At the HSE06 on r²SCAN geometries level, an O atom (bonded to 2 Ga and 1 Zn; 3.01 Å from the defect) at an O vacancy holding two H (charge +2; as one H on metal and a hydroxyl; the missing O was bonded to 1 In, 1 Ga and 1 Zn; nearest metals Zn at 1.9 Å, Ga at 2.1 Å, In at 2.9 Å, Ga at 3.3 Å and Ga at 3.3 Å) in amorphous In-Ga-Zn oxide (In:Ga:Zn = 1:2:1) (remark: such values missed their lab check; a learned potential made the glass) shows a quadrupole coupling C_Q of ¹⁷O of 5.24 MHz.

According to r²SCAN, an O atom (bonded to 3 Ga; 2.64 Å from the defect) at an O vacancy (charge +2; the missing O was bonded to 4 Ga; nearest metals Ga at 2.1 Å, Ga at 2.3 Å, Ga at 2.4 Å, Ga at 2.7 Å and Ga at 3.1 Å) in amorphous In-Ga oxide (In:Ga = 1:5) (remark: such values missed their lab check; a learned potential made the glass; includes a lasting rearrangement of the glass) has a quadrupole coupling C_Q of ¹⁷O of 6.53 MHz and a field-gradient asymmetry η of 0.27.

According to HSE06 on r²SCAN geometries, an O atom (bonded to 2 In and 1 Zn; to 2 In and 2 Zn without the defect; 3.45 Å from the defect) at interstitial H (charge -1; as H on metal; nearest metals In at 2.0 Å, In at 2.1 Å, In at 2.8 Å, In at 3.0 Å and Zn at 3.0 Å) in amorphous In-Zn-O with In:Zn = 2:1 (remark: such values missed their lab check; a learned potential made the glass; usually not the lowest form at this charge; includes a lasting rearrangement of the glass) has a quadrupole coupling C_Q of ¹⁷O of 3.38 MHz.

At the LAK on r²SCAN geometries level, an O atom (bonded to 1 In, 1 Ga and 1 Zn; 2.74 Å from the defect) at two interstitial H from a split H2 (charge 0; as one H on metal and a hydroxyl; the metals nearest to either H are Zn at 1.7 Å, In at 2.1 Å, Zn at 2.5 Å, Zn at 2.5 Å and In at 2.7 Å) in non-crystalline InGaZnO4 formed by cooling at 270 kelvin per picosecond (remark: such values missed their lab check; a learned potential made the glass) shows a quadrupole coupling C_Q of ¹⁷O of 5.31 MHz.

According to LAK on r²SCAN geometries, an O atom (bonded to 4 In; 3.32 Å from the defect) at an O vacancy holding one H (charge -1; as H on metal; the missing O was bonded to 3 In; nearest metals In at 1.7 Å, In at 2.0 Å, In at 2.3 Å, In at 2.9 Å and Zn at 3.4 Å) in amorphous In-Zn-O with In:Zn = 5:1 (remark: such values missed their lab check; a learned potential made the glass; the structure isn't a minimum in HSE06; it may ionize in a larger cell; metals trap two of the electrons, and in HSE06 such forms are almost never as stable as charge +1) has a quadrupole coupling C_Q of ¹⁷O of 2.66 MHz.

According to HSE06 on r²SCAN geometries, an O atom (bonded to 2 In and 1 Ga; 2.98 Å from the defect) at an O vacancy (charge +2; the missing O was bonded to 1 In and 2 Ga; nearest metals Ga at 2.1 Å, In at 2.3 Å, Ga at 2.4 Å, Ga at 3.0 Å and In at 3.5 Å) in amorphous In-Ga-O with In:Ga = 1:1 (remark: such values missed their lab check; a learned potential made the glass) has a quadrupole coupling C_Q of ¹⁷O of 5.78 MHz.

According to HSE06 on r²SCAN geometries, an O atom (bonded to 2 In and 1 Ga; to 1 In, 1 Ga and 1 Zn without the defect; 3.98 Å from the defect) at an O vacancy (charge +2; the missing O was bonded to 2 In and 2 Zn; nearest metals Zn at 2.3 Å, In at 2.3 Å, In at 2.4 Å, Zn at 2.9 Å and Zn at 3.2 Å) in a-InGaZnO (In:Ga:Zn = 1:1:2) (remark: such values missed their lab check; a learned potential made the glass; includes a lasting rearrangement of the glass; the sign means little, as η is near 1) has a quadrupole coupling C_Q of ¹⁷O of -4.58 MHz.

At the LAK on r²SCAN geometries level, an O atom (neighbours Zn at 1.88 Å (which has 3 O), Zn at 1.90 Å (4 O), Zn at 1.92 Å (4 O); 3.35 Å from the defect) at an O vacancy (charge 0; the missing O was bonded to 4 Zn; nearest metals Zn at 1.6 Å, Zn at 1.7 Å, Zn at 1.8 Å, Zn at 2.0 Å and Zn at 3.4 Å) in amorphous In-Zn-O with In:Zn = 1:5 (remark: such values missed their lab check; a learned potential made the glass) shows a quadrupole coupling C_Q of ¹⁷O of 3.85 MHz and a field-gradient asymmetry η of 0.22.

At the LAK on r²SCAN geometries level, an O atom (bonded to 4 Zn; 2.70 Å from the defect) at an O vacancy holding one H (charge -1; as H on metal; the missing O was bonded to 1 Ga and 2 Zn; nearest metals Ga at 1.5 Å, Zn at 1.5 Å, Zn at 1.9 Å, Zn at 3.1 Å and Zn at 3.2 Å) in amorphous Ga-Zn-O with Ga:Zn = 1:5 (remark: such values missed their lab check; a learned potential made the glass; it may ionize in a larger cell; metals trap two of the electrons, and in HSE06 such forms are almost never as stable as charge +1) shows a quadrupole coupling C_Q of ¹⁷O of 1.96 MHz.

According to LAK on r²SCAN geometries, an O atom (bonded to 1 In and 3 Zn; 3.63 Å from the defect) at interstitial H (charge -1; as H on metal; nearest metals Zn at 1.6 Å, Zn at 1.7 Å, In at 3.0 Å, Zn at 3.0 Å and In at 3.1 Å) in amorphous In-Zn-O with In:Zn = 1:3 (remark: such values missed their lab check; a learned potential made the glass; the structure isn't a minimum in HSE06; usually not the lowest form at this charge) has a quadrupole coupling C_Q of ¹⁷O of 1.55 MHz.

At the r²SCAN level, an O atom (bonded to 3 Ga at 1.87 to 1.99 Å) in a-InGaZnO (In:Ga:Zn = 1:4:1) (pristine structure from quench run 4) (remark: such values missed their lab check; a learned potential made the glass) shows a quadrupole coupling C_Q of ¹⁷O of 4.72 MHz and a field-gradient asymmetry η of 0.28.

According to HSE06 on r²SCAN geometries, an O atom (bonded to 3 In and 1 Ga; 2.82 Å from the defect) at an O vacancy (charge +2; the missing O was bonded to 4 In; nearest metals In at 2.4 Å, In at 2.4 Å, In at 2.6 Å, In at 2.7 Å and Ga at 3.3 Å) in amorphous In-Ga-Zn oxide (In:Ga:Zn = 3:2:1) (remark: such values missed their lab check; a learned potential made the glass; includes a lasting rearrangement of the glass) has a quadrupole coupling C_Q of ¹⁷O of 1.89 MHz.

At the HSE06 on r²SCAN geometries level, an O atom (bonded to 1 Ga and 3 Zn at 1.82 to 2.40 Å) in amorphous Ga-Zn-O with Ga:Zn = 1:2 (pristine structure from quench run 4) (remark: such values missed their lab check; a learned potential made the glass) shows a quadrupole coupling C_Q of ¹⁷O of 4.56 MHz.

At the r²SCAN level, an O atom (bonded to 3 In and 1 Zn; 3.69 Å from the defect) at interstitial H (charge +1; as a hydroxyl; nearest metals In at 2.6 Å, In at 2.6 Å, In at 2.8 Å, Zn at 2.9 Å and Zn at 3.1 Å) in amorphous In-Zn oxide (In:Zn = 1:1) (remark: such values missed their lab check; a learned potential made the glass) shows a quadrupole coupling C_Q of ¹⁷O of -3.05 MHz and a field-gradient asymmetry η of 0.65.

According to LAK on r²SCAN geometries, an O atom (bonded to 2 In and 1 Ga; 2.76 Å from the defect) at interstitial H (charge -1; as H on metal; nearest metals In at 1.8 Å, Ga at 1.9 Å, Ga at 2.6 Å, In at 2.7 Å and Ga at 3.2 Å) in amorphous In-Ga-O with In:Ga = 1:2 (remark: such values missed their lab check; a learned potential made the glass; usually not the lowest form at this charge) has a quadrupole coupling C_Q of ¹⁷O of 6.32 MHz.

At the LAK on r²SCAN geometries level, an O atom (bonded to 2 In and 2 Zn; 3.88 Å from the defect) at interstitial H (charge -1; as H on metal; nearest metals Zn at 1.6 Å, In at 2.2 Å, Zn at 2.4 Å, Zn at 3.1 Å and In at 3.3 Å) in amorphous In-Zn-O with In:Zn = 1:2 (remark: such values missed their lab check; a learned potential made the glass; usually not the lowest form at this charge) shows a quadrupole coupling C_Q of ¹⁷O of -1.19 MHz.